Relaxed structures from a DFT study of the etch step *Ti + *OH + HCl(g) → *Ti-Cl + H2O(g) (HCl turning OH into H2O) on hydroxylated anatase TiO2(001), with 4.7 terminal OH per nm²

They can include metastable forms and reference structures, such as a clean host or a free molecule. Learned potentials proposed many of the starting structures, and made any amorphous part.

A slab (ClH13O78Ti36), relaxed in r2SCAN+rVV10 with the first 63 atoms held:
128
Lattice="11.3252 0 0 0 11.3252 0 0 0 25" pbc="T T F"
H 8.209 0.358 6
H 1.219 0.565 6.51
H 5.074 3.08 6.616
O 7.602 0.597 6.709
H 11.316 2.146 6.725
O 0.296 0.587 6.818
O 3.492 0.589 6.821
H 3.692 1.567 6.768
H 7.426 2.144 6.76
O 11.254 3.138 6.788
O 4.137 3.077 6.883
O 7.269 3.125 6.881
O 0.017 5.879 7.621
O 3.733 5.895 7.627
O 7.56 5.909 7.598
O 11.28 9.149 7.622
O 3.805 9.166 7.598
O 7.571 9.197 7.658
Ti 11.31 4.165 8.206
Ti 3.755 10.856 8.22
Ti 7.536 10.867 8.233
Ti 3.772 4.221 8.28
Ti 7.527 4.213 8.252
Ti 11.322 10.812 8.269
Ti -0.001 7.499 8.414
Ti 3.772 7.538 8.405
Ti 7.549 7.511 8.417
O 5.666 11.151 8.643
O 1.909 3.917 8.657
O 9.411 4.004 8.693
O 9.453 11.131 8.65
O 5.644 4.198 8.778
O 5.663 7.532 8.775
O 9.434 7.519 8.785
O 1.884 7.566 8.78
O 1.871 10.9 8.752
O 3.765 3.738 10.233
O 7.541 3.722 10.218
O 11.323 3.737 10.187
O 7.551 11.246 10.197
O 11.315 11.25 10.237
O 3.781 11.277 10.204
O 3.774 7.502 10.328
O 7.546 7.479 10.333
O 11.324 7.494 10.337
Ti 1.874 3.714 10.639
Ti 9.431 3.734 10.633
Ti 5.655 11.305 10.639
Ti 9.438 11.298 10.65
Ti 5.659 3.75 10.664
Ti 1.887 7.501 10.727
Ti 5.658 7.518 10.728
Ti 9.437 7.509 10.728
Ti 1.89 11.271 10.658
O 1.876 1.839 11.058
O 5.665 1.846 11.059
O 9.434 1.844 11.06
O 1.883 5.615 11.093
O 5.657 5.631 11.125
O 9.435 5.617 11.103
O 1.894 9.389 11.119
O 5.66 9.404 11.093
O 9.427 9.398 11.096
O 5.651 11.295 12.628
O 9.426 11.287 12.624
O 1.883 3.72 12.671
O 5.657 3.723 12.691
O 9.428 3.719 12.683
O 1.875 7.513 12.665
O 5.656 7.516 12.695
O 9.438 7.505 12.69
O 1.89 11.293 12.657
Ti 1.878 9.415 13.039
Ti 5.656 9.415 13.03
Ti 9.428 9.407 13.03
Ti 5.663 1.847 13.105
Ti 9.424 1.848 13.086
Ti 1.883 1.864 13.099
Ti 1.878 5.616 13.092
Ti 5.662 5.598 13.123
Ti 9.437 5.591 13.128
O 3.767 9.392 13.431
O 7.543 9.386 13.423
O 11.318 9.392 13.431
O -0.001 1.8 13.522
O 7.544 1.811 13.513
O -0.001 5.585 13.541
O 3.772 5.609 13.527
O 3.764 1.811 13.553
O 7.542 5.612 13.573
O 9.427 1.591 15.028
O 1.893 6.083 14.975
O 1.882 9.427 14.993
O 5.656 9.463 14.975
O 9.427 9.459 14.979
O 5.674 1.644 15.063
O 1.866 1.759 15.104
O 5.625 5.818 15.101
O 9.456 5.85 15.075
Ti 3.77 9.429 15.344
Ti 7.542 9.39 15.344
Ti 11.315 9.418 15.35
Ti 0.001 1.433 15.492
Ti 7.558 1.386 15.507
Ti 3.773 1.451 15.525
Ti 7.551 6.044 15.547
Ti 0.014 6.102 15.51
Ti 3.764 6.11 15.476
O 3.806 7.79 16.12
O 7.534 7.768 16.121
O 11.29 7.801 16.146
O 0.008 11.092 16.109
O 3.754 11.098 16.11
O 7.527 11.055 16.13
O 11.056 2.544 16.947
O 0.311 5.036 16.896
O 3.387 4.966 16.871
O 7.695 2.431 17.011
O 3.873 2.461 17.028
H 3.753 3.459 17.042
H 7.628 4.013 17.04
H 0.105 4.059 16.982
O 7.574 5.005 16.951
H 2.448 4.996 17.137
H 10.174 2.5 17.344
H 7.14 2.148 17.779
H 4.749 2.016 18.165
Cl 5.632 1.594 19.123

A slab (ClH13O78Ti36), relaxed in r2SCAN+rVV10 with the first 63 atoms held:
128
Lattice="11.3252 0 0 0 11.3252 0 0 0 25" pbc="T T F"
H 8.209 0.358 6
H 1.219 0.565 6.51
H 5.074 3.08 6.616
O 7.602 0.597 6.709
H 11.316 2.146 6.725
O 0.296 0.587 6.818
O 3.492 0.589 6.821
H 3.692 1.567 6.768
H 7.426 2.144 6.76
O 11.254 3.138 6.788
O 4.137 3.077 6.883
O 7.269 3.125 6.881
O 0.017 5.879 7.621
O 3.733 5.895 7.627
O 7.56 5.909 7.598
O 11.28 9.149 7.622
O 3.805 9.166 7.598
O 7.571 9.197 7.658
Ti 11.31 4.165 8.206
Ti 3.755 10.856 8.22
Ti 7.536 10.867 8.233
Ti 3.772 4.221 8.28
Ti 7.527 4.213 8.252
Ti 11.322 10.812 8.269
Ti -0.001 7.499 8.414
Ti 3.772 7.538 8.405
Ti 7.549 7.511 8.417
O 5.666 11.151 8.643
O 1.909 3.917 8.657
O 9.411 4.004 8.693
O 9.453 11.131 8.65
O 5.644 4.198 8.778
O 5.663 7.532 8.775
O 9.434 7.519 8.785
O 1.884 7.566 8.78
O 1.871 10.9 8.752
O 3.765 3.738 10.233
O 7.541 3.722 10.218
O 11.323 3.737 10.187
O 7.551 11.246 10.197
O 11.315 11.25 10.237
O 3.781 11.277 10.204
O 3.774 7.502 10.328
O 7.546 7.479 10.333
O 11.324 7.494 10.337
Ti 1.874 3.714 10.639
Ti 9.431 3.734 10.633
Ti 5.655 11.305 10.639
Ti 9.438 11.298 10.65
Ti 5.659 3.75 10.664
Ti 1.887 7.501 10.727
Ti 5.658 7.518 10.728
Ti 9.437 7.509 10.728
Ti 1.89 11.271 10.658
O 1.876 1.839 11.058
O 5.665 1.846 11.059
O 9.434 1.844 11.06
O 1.883 5.615 11.093
O 5.657 5.631 11.125
O 9.435 5.617 11.103
O 1.894 9.389 11.119
O 5.66 9.404 11.093
O 9.427 9.398 11.096
O 1.887 11.289 12.647
O 5.659 11.291 12.615
O 9.43 11.297 12.637
O 1.864 3.717 12.673
O 5.669 3.723 12.695
O 9.439 3.726 12.677
O 1.898 7.504 12.69
O 5.652 7.521 12.692
O 9.43 7.514 12.683
Ti 1.892 9.405 13.037
Ti 5.659 9.412 13.03
Ti 9.428 9.417 13.027
Ti 1.887 1.846 13.102
Ti 5.655 1.838 13.09
Ti 9.427 1.87 13.089
Ti 1.891 5.593 13.114
Ti 5.664 5.597 13.125
Ti 9.426 5.606 13.115
O 3.774 9.424 13.435
O 7.545 9.402 13.425
O 11.323 9.398 13.42
O 3.767 1.837 13.526
O 7.558 1.812 13.521
O 11.307 1.802 13.535
O 0 5.624 13.54
O 3.773 5.605 13.545
O 7.546 5.615 13.556
O 5.669 1.513 15.006
O 9.446 5.893 15.046
O 1.881 9.436 14.987
O 5.659 9.448 14.985
O 9.438 9.432 14.975
O 1.875 1.636 15.056
O 9.425 1.753 15.108
O 1.886 5.864 15.061
O 5.65 5.859 15.077
Ti 7.546 9.407 15.347
Ti 11.322 9.419 15.328
Ti 3.773 9.429 15.355
Ti 3.777 1.412 15.51
Ti 7.548 1.411 15.496
Ti 11.311 1.435 15.498
Ti 3.781 6.084 15.518
Ti 7.554 6.075 15.546
Ti 11.316 6.093 15.496
O 0.009 7.778 16.104
O 3.757 7.765 16.113
O 7.547 7.791 16.138
O 7.582 11.071 16.121
O 11.313 11.092 16.097
O 3.75 11.05 16.16
O 3.903 2.476 16.911
O 7.256 2.504 16.95
O 0.079 2.522 16.995
H 3.854 3.479 16.987
H 7.562 4.063 17.047
H 11.259 4.073 17.023
O 3.752 5.014 16.993
O 7.608 5.054 16.962
O 11.307 5.076 17
H 6.363 2.453 17.325
H 0.764 2.322 17.648
H 3.195 5.277 17.765
H 0.81 5.443 18.138
Cl 1.701 5.714 19.165

A slab (ClH13O78Ti36), relaxed in r2SCAN+rVV10 with the first 63 atoms held:
128
Lattice="11.3252 0 0 0 11.3252 0 0 0 25" pbc="T T F"
H 8.209 0.358 6
H 1.219 0.565 6.51
H 5.074 3.08 6.616
O 7.602 0.597 6.709
H 11.316 2.146 6.725
O 0.296 0.587 6.818
O 3.492 0.589 6.821
H 3.692 1.567 6.768
H 7.426 2.144 6.76
O 11.254 3.138 6.788
O 4.137 3.077 6.883
O 7.269 3.125 6.881
O 0.017 5.879 7.621
O 3.733 5.895 7.627
O 7.56 5.909 7.598
O 11.28 9.149 7.622
O 3.805 9.166 7.598
O 7.571 9.197 7.658
Ti 11.31 4.165 8.206
Ti 3.755 10.856 8.22
Ti 7.536 10.867 8.233
Ti 3.772 4.221 8.28
Ti 7.527 4.213 8.252
Ti 11.322 10.812 8.269
Ti -0.001 7.499 8.414
Ti 3.772 7.538 8.405
Ti 7.549 7.511 8.417
O 5.666 11.151 8.643
O 1.909 3.917 8.657
O 9.411 4.004 8.693
O 9.453 11.131 8.65
O 5.644 4.198 8.778
O 5.663 7.532 8.775
O 9.434 7.519 8.785
O 1.884 7.566 8.78
O 1.871 10.9 8.752
O 3.765 3.738 10.233
O 7.541 3.722 10.218
O 11.323 3.737 10.187
O 7.551 11.246 10.197
O 11.315 11.25 10.237
O 3.781 11.277 10.204
O 3.774 7.502 10.328
O 7.546 7.479 10.333
O 11.324 7.494 10.337
Ti 1.874 3.714 10.639
Ti 9.431 3.734 10.633
Ti 5.655 11.305 10.639
Ti 9.438 11.298 10.65
Ti 5.659 3.75 10.664
Ti 1.887 7.501 10.727
Ti 5.658 7.518 10.728
Ti 9.437 7.509 10.728
Ti 1.89 11.271 10.658
O 1.876 1.839 11.058
O 5.665 1.846 11.059
O 9.434 1.844 11.06
O 1.883 5.615 11.093
O 5.657 5.631 11.125
O 9.435 5.617 11.103
O 1.894 9.389 11.119
O 5.66 9.404 11.093
O 9.427 9.398 11.096
O 1.887 11.289 12.647
O 5.657 11.291 12.616
O 9.43 11.296 12.637
O 1.864 3.717 12.673
O 5.668 3.723 12.694
O 9.439 3.725 12.677
O 1.897 7.504 12.689
O 5.651 7.521 12.692
O 9.43 7.513 12.683
Ti 1.892 9.405 13.037
Ti 5.658 9.413 13.03
Ti 9.427 9.416 13.026
Ti 1.887 1.846 13.102
Ti 5.655 1.839 13.091
Ti 9.427 1.868 13.089
Ti 1.891 5.593 13.114
Ti 5.663 5.598 13.125
Ti 9.426 5.605 13.115
O 3.773 9.424 13.435
O 7.544 9.4 13.425
O 11.322 9.397 13.421
O 3.766 1.837 13.528
O 7.556 1.811 13.519
O 11.306 1.803 13.536
O 0 5.624 13.54
O 3.773 5.604 13.545
O 7.546 5.614 13.556
O 5.669 1.521 15.009
O 9.447 5.891 15.046
O 1.881 9.438 14.987
O 5.659 9.445 14.984
O 9.438 9.433 14.975
O 1.873 1.634 15.058
O 9.422 1.745 15.103
O 1.886 5.868 15.06
O 5.65 5.862 15.076
Ti 7.545 9.405 15.347
Ti 11.322 9.417 15.328
Ti 3.773 9.429 15.355
Ti 3.776 1.413 15.513
Ti 7.547 1.409 15.496
Ti 11.312 1.431 15.499
Ti 3.781 6.085 15.52
Ti 7.554 6.073 15.545
Ti 11.317 6.092 15.494
O 0.008 7.777 16.104
O 3.755 7.766 16.115
O 7.548 7.79 16.138
O 7.578 11.069 16.121
O 11.313 11.091 16.099
O 3.753 11.05 16.161
O 3.896 2.475 16.914
O 0.055 2.517 16.998
O 7.277 2.497 16.958
H 3.852 3.477 16.989
H 7.571 4.058 17.045
H 11.255 4.066 17.017
O 3.753 5.016 16.992
O 7.608 5.049 16.959
O 11.311 5.069 16.996
H 6.395 2.438 17.357
H 0.693 2.3 17.689
H 3.191 5.268 17.765
H 0.807 5.41 18.129
Cl 1.696 5.652 19.172

A slab (ClH11O77Ti36), relaxed in r2SCAN+rVV10 with the first 63 atoms held:
125
Lattice="11.3252 0 0 0 11.3252 0 0 0 25" pbc="T T F"
H 8.209 0.358 6
H 1.219 0.565 6.51
H 5.074 3.08 6.616
O 7.602 0.597 6.709
H 11.316 2.146 6.725
O 0.296 0.587 6.818
O 3.492 0.589 6.821
H 3.692 1.567 6.768
H 7.426 2.144 6.76
O 11.254 3.138 6.788
O 4.137 3.077 6.883
O 7.269 3.125 6.881
O 0.017 5.879 7.621
O 3.733 5.895 7.627
O 7.56 5.909 7.598
O 11.28 9.149 7.622
O 3.805 9.166 7.598
O 7.571 9.197 7.658
Ti 11.31 4.165 8.206
Ti 3.755 10.856 8.22
Ti 7.536 10.867 8.233
Ti 3.772 4.221 8.28
Ti 7.527 4.213 8.252
Ti 11.322 10.812 8.269
Ti -0.001 7.499 8.414
Ti 3.772 7.538 8.405
Ti 7.549 7.511 8.417
O 5.666 11.151 8.643
O 1.909 3.917 8.657
O 9.411 4.004 8.693
O 9.453 11.131 8.65
O 5.644 4.198 8.778
O 5.663 7.532 8.775
O 9.434 7.519 8.785
O 1.884 7.566 8.78
O 1.871 10.9 8.752
O 3.765 3.738 10.233
O 7.541 3.722 10.218
O 11.323 3.737 10.187
O 7.551 11.246 10.197
O 11.315 11.25 10.237
O 3.781 11.277 10.204
O 3.774 7.502 10.328
O 7.546 7.479 10.333
O 11.324 7.494 10.337
Ti 1.874 3.714 10.639
Ti 9.431 3.734 10.633
Ti 5.655 11.305 10.639
Ti 9.438 11.298 10.65
Ti 5.659 3.75 10.664
Ti 1.887 7.501 10.727
Ti 5.658 7.518 10.728
Ti 9.437 7.509 10.728
Ti 1.89 11.271 10.658
O 1.876 1.839 11.058
O 5.665 1.846 11.059
O 9.434 1.844 11.06
O 1.883 5.615 11.093
O 5.657 5.631 11.125
O 9.435 5.617 11.103
O 1.894 9.389 11.119
O 5.66 9.404 11.093
O 9.427 9.398 11.096
O 5.671 11.306 12.629
O 9.427 11.282 12.607
O 1.888 3.728 12.67
O 5.643 3.736 12.692
O 9.437 3.728 12.685
O 1.874 7.501 12.694
O 5.662 7.528 12.69
O 9.437 7.505 12.693
O 1.868 11.294 12.651
Ti 1.866 9.41 13.033
Ti 5.667 9.425 13.022
Ti 9.431 9.404 13.027
Ti 9.428 1.833 13.081
Ti 1.877 1.852 13.103
Ti 5.656 1.854 13.116
Ti 1.879 5.593 13.118
Ti 5.659 5.607 13.112
Ti 9.444 5.582 13.124
O 7.549 9.443 13.425
O 11.311 9.419 13.427
O 3.768 9.464 13.395
O 3.763 1.831 13.548
O 11.319 1.842 13.51
O 7.546 1.863 13.531
O 3.772 5.674 13.536
O 7.545 5.654 13.543
O 0.002 5.632 13.579
O 9.442 1.376 14.961
O 1.881 9.376 14.973
O 5.654 9.401 14.966
O 9.429 9.383 14.986
O 5.669 1.623 15.062
O 1.849 1.655 15.074
O 1.927 5.73 15.106
O 9.414 5.741 15.112
O 5.644 5.786 15.083
Ti 3.767 9.439 15.292
Ti 7.544 9.4 15.345
Ti 11.315 9.363 15.351
Ti 3.767 1.425 15.531
Ti 7.562 1.379 15.5
Ti 11.311 1.351 15.475
Ti 7.558 6.04 15.513
Ti 3.776 6.073 15.505
Ti 0.01 6.004 15.578
O 3.766 7.741 16.007
O 0.007 7.721 16.125
O 7.519 7.721 16.09
O 0.029 11.006 16.132
O 3.753 11.042 16.105
O 7.518 11.011 16.155
O 7.848 2.465 16.866
O 10.945 2.471 16.879
O 3.757 2.369 17.002
H 7.676 3.448 16.977
O 0.043 5.016 17.024
O 7.379 4.97 17.01
H 10.008 2.462 17.149
H 11.311 4.026 17.082
H 3.776 3.291 17.326
H 6.538 5.061 17.487
Cl 3.972 5.239 17.639

A slab (ClH11O77Ti36), relaxed in r2SCAN+rVV10 with the first 63 atoms held:
125
Lattice="11.3252 0 0 0 11.3252 0 0 0 25" pbc="T T F"
H 8.209 0.358 6
H 1.219 0.565 6.51
H 5.074 3.08 6.616
O 7.602 0.597 6.709
H 11.316 2.146 6.725
O 0.296 0.587 6.818
O 3.492 0.589 6.821
H 3.692 1.567 6.768
H 7.426 2.144 6.76
O 11.254 3.138 6.788
O 4.137 3.077 6.883
O 7.269 3.125 6.881
O 0.017 5.879 7.621
O 3.733 5.895 7.627
O 7.56 5.909 7.598
O 11.28 9.149 7.622
O 3.805 9.166 7.598
O 7.571 9.197 7.658
Ti 11.31 4.165 8.206
Ti 3.755 10.856 8.22
Ti 7.536 10.867 8.233
Ti 3.772 4.221 8.28
Ti 7.527 4.213 8.252
Ti 11.322 10.812 8.269
Ti -0.001 7.499 8.414
Ti 3.772 7.538 8.405
Ti 7.549 7.511 8.417
O 5.666 11.151 8.643
O 1.909 3.917 8.657
O 9.411 4.004 8.693
O 9.453 11.131 8.65
O 5.644 4.198 8.778
O 5.663 7.532 8.775
O 9.434 7.519 8.785
O 1.884 7.566 8.78
O 1.871 10.9 8.752
O 3.765 3.738 10.233
O 7.541 3.722 10.218
O 11.323 3.737 10.187
O 7.551 11.246 10.197
O 11.315 11.25 10.237
O 3.781 11.277 10.204
O 3.774 7.502 10.328
O 7.546 7.479 10.333
O 11.324 7.494 10.337
Ti 1.874 3.714 10.639
Ti 9.431 3.734 10.633
Ti 5.655 11.305 10.639
Ti 9.438 11.298 10.65
Ti 5.659 3.75 10.664
Ti 1.887 7.501 10.727
Ti 5.658 7.518 10.728
Ti 9.437 7.509 10.728
Ti 1.89 11.271 10.658
O 1.876 1.839 11.058
O 5.665 1.846 11.059
O 9.434 1.844 11.06
O 1.883 5.615 11.093
O 5.657 5.631 11.125
O 9.435 5.617 11.103
O 1.894 9.389 11.119
O 5.66 9.404 11.093
O 9.427 9.398 11.096
O 5.671 11.3 12.621
O 9.431 11.288 12.621
O 1.894 3.728 12.669
O 5.643 3.731 12.69
O 9.434 3.731 12.688
O 1.891 7.499 12.695
O 5.657 7.521 12.698
O 9.434 7.512 12.681
O 1.869 11.292 12.65
Ti 1.875 9.409 13.032
Ti 5.668 9.419 13.022
Ti 9.433 9.412 13.024
Ti 5.653 1.843 13.109
Ti 9.423 1.849 13.092
Ti 1.88 1.852 13.099
Ti 1.889 5.593 13.121
Ti 5.658 5.593 13.115
Ti 9.444 5.599 13.119
O 7.55 9.438 13.42
O 11.317 9.406 13.422
O 3.772 9.465 13.398
O 3.76 1.827 13.538
O 11.321 1.833 13.511
O 7.543 1.853 13.531
O 7.533 5.647 13.543
O 0.01 5.625 13.56
O 3.783 5.66 13.564
O 9.442 1.499 15.007
O 5.658 1.572 15.038
O 1.884 9.374 14.975
O 5.66 9.422 14.967
O 9.434 9.377 14.98
O 1.855 1.664 15.071
O 1.912 5.745 15.106
O 5.659 5.696 15.139
O 9.424 5.882 15.05
Ti 3.772 9.433 15.297
Ti 7.548 9.406 15.341
Ti 11.319 9.367 15.341
Ti 3.769 1.414 15.528
Ti 7.546 1.387 15.51
Ti 11.323 1.369 15.477
Ti 0 6.035 15.548
Ti 3.773 6.049 15.539
Ti 7.535 6.054 15.512
O 3.799 7.729 15.999
O 0.016 7.739 16.138
O 7.513 7.733 16.095
O 0.011 11.023 16.108
O 3.74 11.032 16.115
O 7.55 11.014 16.152
O 7.649 2.442 16.913
O 3.799 2.371 16.984
O 11.086 2.45 16.953
H 7.598 3.435 17.009
H 11.27 4.03 17.042
O 7.743 5.006 17.02
O 11.224 5.024 16.987
H 3.806 3.292 17.318
H 10.23 2.32 17.388
H 8.569 5.157 17.502
Cl 3.754 5.232 17.655

A slab (ClH11O77Ti36), relaxed in r2SCAN+rVV10 with the first 63 atoms held:
125
Lattice="11.3252 0 0 0 11.3252 0 0 0 25" pbc="T T F"
H 8.209 0.358 6
H 1.219 0.565 6.51
H 5.074 3.08 6.616
O 7.602 0.597 6.709
H 11.316 2.146 6.725
O 0.296 0.587 6.818
O 3.492 0.589 6.821
H 3.692 1.567 6.768
H 7.426 2.144 6.76
O 11.254 3.138 6.788
O 4.137 3.077 6.883
O 7.269 3.125 6.881
O 0.017 5.879 7.621
O 3.733 5.895 7.627
O 7.56 5.909 7.598
O 11.28 9.149 7.622
O 3.805 9.166 7.598
O 7.571 9.197 7.658
Ti 11.31 4.165 8.206
Ti 3.755 10.856 8.22
Ti 7.536 10.867 8.233
Ti 3.772 4.221 8.28
Ti 7.527 4.213 8.252
Ti 11.322 10.812 8.269
Ti -0.001 7.499 8.414
Ti 3.772 7.538 8.405
Ti 7.549 7.511 8.417
O 5.666 11.151 8.643
O 1.909 3.917 8.657
O 9.411 4.004 8.693
O 9.453 11.131 8.65
O 5.644 4.198 8.778
O 5.663 7.532 8.775
O 9.434 7.519 8.785
O 1.884 7.566 8.78
O 1.871 10.9 8.752
O 3.765 3.738 10.233
O 7.541 3.722 10.218
O 11.323 3.737 10.187
O 7.551 11.246 10.197
O 11.315 11.25 10.237
O 3.781 11.277 10.204
O 3.774 7.502 10.328
O 7.546 7.479 10.333
O 11.324 7.494 10.337
Ti 1.874 3.714 10.639
Ti 9.431 3.734 10.633
Ti 5.655 11.305 10.639
Ti 9.438 11.298 10.65
Ti 5.659 3.75 10.664
Ti 1.887 7.501 10.727
Ti 5.658 7.518 10.728
Ti 9.437 7.509 10.728
Ti 1.89 11.271 10.658
O 1.876 1.839 11.058
O 5.665 1.846 11.059
O 9.434 1.844 11.06
O 1.883 5.615 11.093
O 5.657 5.631 11.125
O 9.435 5.617 11.103
O 1.894 9.389 11.119
O 5.66 9.404 11.093
O 9.427 9.398 11.096
O 1.874 11.29 12.641
O 5.671 11.296 12.615
O 9.432 11.291 12.622
O 1.884 3.735 12.672
O 5.654 3.742 12.69
O 9.427 3.739 12.684
O 1.886 7.503 12.692
O 5.663 7.52 12.697
O 9.426 7.509 12.689
Ti 1.876 9.411 13.033
Ti 5.67 9.421 13.023
Ti 9.434 9.412 13.026
Ti 1.879 1.842 13.106
Ti 5.659 1.84 13.101
Ti 9.431 1.844 13.105
Ti 1.879 5.589 13.108
Ti 5.657 5.594 13.118
Ti 9.429 5.587 13.116
O 3.775 9.482 13.404
O 7.552 9.465 13.425
O 11.318 9.451 13.424
O 3.769 1.863 13.519
O 7.544 1.875 13.527
O 11.317 1.873 13.531
O 11.319 5.66 13.542
O 3.776 5.677 13.559
O 7.535 5.665 13.576
O 1.884 1.527 15.019
O 5.654 1.475 14.999
O 9.428 1.478 15.004
O 1.887 9.341 14.976
O 9.436 9.328 14.979
O 5.665 9.353 14.97
O 1.89 5.727 15.095
O 9.44 5.74 15.114
O 5.637 5.665 15.154
Ti 3.775 9.409 15.302
Ti 7.552 9.383 15.343
Ti 11.322 9.386 15.343
Ti 3.771 1.371 15.493
Ti 7.542 1.364 15.499
Ti 11.314 1.373 15.503
Ti 3.762 6.026 15.526
Ti 11.308 6.029 15.522
Ti 7.526 6.01 15.553
O 3.789 7.692 16.006
O 0.021 7.697 16.101
O 7.542 7.68 16.1
O 0.003 10.984 16.145
O 3.764 10.99 16.127
O 7.549 10.974 16.151
O 3.807 2.378 16.915
O 7.524 2.447 16.859
O 11.274 2.449 16.874
H 7.53 3.431 17.03
H 11.27 3.438 17.004
O 0.074 5.007 17.065
O 7.593 4.996 17.097
H 3.751 3.283 17.278
H 0.876 5.138 17.594
Cl 3.553 5.213 17.673
H 8.152 5.274 17.831

A slab (ClH11O77Ti36), relaxed in r2SCAN+rVV10 with the first 63 atoms held:
125
Lattice="11.3252 0 0 0 11.3252 0 0 0 25" pbc="T T F"
H 8.209 0.358 6
H 1.219 0.565 6.51
H 5.074 3.08 6.616
O 7.602 0.597 6.709
H 11.316 2.146 6.725
O 0.296 0.587 6.818
O 3.492 0.589 6.821
H 3.692 1.567 6.768
H 7.426 2.144 6.76
O 11.254 3.138 6.788
O 4.137 3.077 6.883
O 7.269 3.125 6.881
O 0.017 5.879 7.621
O 3.733 5.895 7.627
O 7.56 5.909 7.598
O 11.28 9.149 7.622
O 3.805 9.166 7.598
O 7.571 9.197 7.658
Ti 11.31 4.165 8.206
Ti 3.755 10.856 8.22
Ti 7.536 10.867 8.233
Ti 3.772 4.221 8.28
Ti 7.527 4.213 8.252
Ti 11.322 10.812 8.269
Ti -0.001 7.499 8.414
Ti 3.772 7.538 8.405
Ti 7.549 7.511 8.417
O 9.453 11.131 8.65
O 5.666 11.151 8.643
O 1.91 3.917 8.657
O 9.411 4.004 8.693
O 5.644 4.198 8.778
O 5.663 7.532 8.775
O 9.434 7.519 8.785
O 1.884 7.566 8.78
O 1.871 10.9 8.752
O 3.765 3.738 10.233
O 7.541 3.722 10.218
O 11.323 3.737 10.187
O 7.551 11.246 10.197
O 11.315 11.25 10.237
O 3.781 11.277 10.204
O 3.774 7.502 10.328
O 7.546 7.479 10.333
O 11.324 7.494 10.337
Ti 1.874 3.714 10.639
Ti 9.431 3.734 10.633
Ti 5.655 11.305 10.639
Ti 9.438 11.298 10.65
Ti 5.659 3.75 10.664
Ti 1.887 7.501 10.727
Ti 5.658 7.518 10.728
Ti 9.437 7.51 10.728
Ti 1.89 11.271 10.658
O 1.876 1.839 11.058
O 5.665 1.846 11.06
O 9.434 1.844 11.06
O 1.883 5.615 11.093
O 5.657 5.632 11.125
O 9.435 5.617 11.103
O 1.894 9.389 11.119
O 5.66 9.404 11.093
O 9.427 9.398 11.096
O 1.861 11.291 12.647
O 5.673 11.294 12.612
O 9.437 11.296 12.639
O 1.875 3.717 12.671
O 5.655 3.724 12.693
O 9.434 3.728 12.681
O 1.889 7.501 12.693
O 5.656 7.521 12.698
O 9.428 7.512 12.679
Ti 1.873 9.404 13.031
Ti 5.669 9.415 13.021
Ti 9.431 9.417 13.026
Ti 1.879 1.846 13.104
Ti 5.657 1.839 13.09
Ti 9.433 1.872 13.095
Ti 1.879 5.59 13.116
Ti 5.661 5.596 13.126
Ti 9.429 5.612 13.127
O 7.55 9.4 13.421
O 11.316 9.375 13.422
O 3.771 9.451 13.399
O 3.763 1.822 13.522
O 7.556 1.816 13.523
O 11.308 1.813 13.548
O 3.772 5.641 13.542
O 0.004 5.612 13.553
O 7.534 5.618 13.563
O 5.664 1.525 15.008
O 9.434 5.929 15.038
O 1.881 9.441 14.976
O 9.435 9.418 14.982
O 5.659 9.475 14.968
O 1.878 1.655 15.067
O 9.422 1.731 15.106
O 1.91 5.793 15.08
O 5.629 5.775 15.106
Ti 7.547 9.403 15.344
Ti 11.319 9.387 15.339
Ti 3.773 9.453 15.298
Ti 3.774 1.409 15.506
Ti 7.549 1.407 15.495
Ti 11.313 1.42 15.523
Ti 3.771 6.086 15.508
Ti 11.321 6.054 15.536
Ti 7.549 6.064 15.55
O 3.783 7.767 16.004
O 0.031 7.777 16.13
O 7.503 7.785 16.13
O 3.744 11.054 16.137
O 7.576 11.065 16.122
O 11.32 11.079 16.101
O 11.274 5.013 16.933
O 3.92 2.382 16.978
O 7.267 2.496 16.953
O 7.629 5.051 16.971
O 0.038 2.444 17.058
H 11.284 4.027 17.069
H 7.585 4.061 17.056
H 3.799 3.323 17.231
H 6.371 2.448 17.321
Cl 3.704 5.232 17.614
H 0.519 2.121 17.828
